Simulation summary

crystal, space group, case, functional, remark, result
CO2, R-3m, at 1.5 GPa, mTASK, -, median energy of the optical transitions 11.55 eV
rhombohedral In₃Sc₃Se₈Ti, R-3m, -, MACE-MPA-0 (machine-learned potential), without LO-TO splitting, highest zone-center phonon 263 cm-1